Computed values

## β-Si3N4(0001) with 6.0 NH2 and 6.0 NH per nm², band of the bend of NH bonded to two Si (the lower in wavenumber of 2 such; one mode per cell) at the reacting site after the step N-H* + SiH2I2 → N-SiH2I* + HI, 1.5 nm² cell
rev-vdW-DF2 results
remark: not checked against measurements; the product may have lower forms
infrared intensity (per cell, field normal to the surface): 2.8 km/mol

## initially clean Al(110) after adsorption of 13.3 Cl atoms per nm², surface unit cell of 0.90 nm²
rev-vdW-DF2//r2SCAN+rVV10 results
remark: a rebuilt layer, which a real surface needn't reach; r2SCAN+rVV10 missed its lab check on level shifts
work function: 5.67 eV
change in work function from the unmodified surface: 1.41 eV

## ordered Hf0.5Zr0.5O2 [Pc], Sr–H complex (Sr_{Hf}–H_{i}), polar orthorhombic phase, Hf and Zr in alternate (001) planes, charge -3, C1 symmetry, local vibrational mode: the 3rd highest of 3
DFT (r2SCAN) results
harmonic wavenumber: 1127 cm-1
harmonic wavenumber (D in place of the defect's H): 835 cm-1

## F on O's site in amorphous Ga-Zn oxide (Ga:Zn = 1:5), at an O site originally bonded to Ga at 1.80 Å, Ga at 1.82 Å, Zn at 1.96 Å, Fermi level at the conduction band minimum, against ½F2 and ½O2
hybrid DFT (HSE06) results
remark: a learned potential made the glass; not checked against measurements; one site in one model; the ion has left its site, so it's more like an interstitial near a neutral vacancy
formation energy (charge -1): 0.43 eV

## the reaction CH3C(O)CC(CH3)O* → CH3C(O)CC(CH2)O* + H* on Ir(211)
rev-vdW-DF2 results
remark: not checked against measurements
reaction energy (each species adsorbed separately): -0.12 eV

## rearranged F-containing amorphous HfO2 after adsorption of 6.7 HF/nm², surface unit cell of 1.20 nm²
r2SCAN+rVV10 results
remark: a rebuilt layer, which a real surface needn't reach; one patch of a glass that a learned potential made
highest occupied level of the slab's upper half (relative to vacuum): -7.34 eV
lowest unoccupied level of the slab's upper half (relative to vacuum): -2.66 eV

## a-In–Ga–Zn–O with cation ratio In:Ga:Zn = 2:1:2, Ga atom (bonded to 4 O; 2.34 Å from the defect) at an O vacancy (charge +2; the missing O was bonded to 2 Ga and 1 Zn; nearest metals Zn at 2.1 Å, Ga at 2.3 Å, Ga at 2.8 Å, Zn at 3.1 Å and In at 3.1 Å)
DFT (r2SCAN) results
remark: not checked against measurements; a learned potential made the glass; without the cell's charged background, about 0.2 eV higher per unit of positive charge; with the core hole its sign may differ
initial-state Ga 1s binding-energy shift (relative to its element's mean in the defect-free film): -0.08 eV
initial-state Ga 1s binding-energy shift (relative to the same atom without the defect): -0.03 eV

## wz-CoO(0001) with 5.7 bridging OH nm⁻², as a model of the native oxide on cobalt, reaction C2H3O2* + H2 → AcOH + H* at a full inhibitor layer of acetic acid (bound by AcOH + OH* → C2H3O2* + H2O; 5.7 per nm²), 1.40 nm² supercell, gas pressure 10 Pa
transition-state theory on rev-vdW-DF2//r2SCAN+rVV10 results
remark: r2SCAN+rVV10 missed its lab check on layers' densities and losses; a higher saddle may lie on the way; the saddle may be that of another motion; the top comes before the co-reactant splits; this method nearly closes the oxide's gap
log10 of the net rate per site in s⁻¹, ignoring competing reactions (150 °C): -10.3
log10 of the net rate per site in s⁻¹, ignoring competing reactions (250 °C): -6.8
log10 of the net rate per site in s⁻¹, ignoring competing reactions (350 °C): -4.6
log10 of the net rate per site in s⁻¹, ignoring competing reactions (450 °C): -3.1